Calculated properties

Task: estimate the RPBE//rev-vdW-DF2 result for the breakup of surface-bound CCHC into adsorbed CHC and a C adatom on the (211) face of rhodium already carrying 19.7 oxygen atoms per square nanometer (surface cell area 1.07 nm²) (remark: the surface itself rearranges; the layer rearranges into a higher form than its reference, and a lower one may exist; may include a further rebuilding of the surface).
Answer: energy barrier for the surface reaction from the adsorbed initial state 2.14 eV

Task: estimate the RPBE//rev-vdW-DF2 result for N2H4* → NH2NH* + H* on Ru(0001) with 3.1 Me-amd per nm² (1.59 nm² cell, Me-amd: N,N'-dimethylacetamidinate) (remark: the reactant is unbound in this method, so this means little).
Answer: energy barrier for the surface reaction from the adsorbed initial state 0.91 eV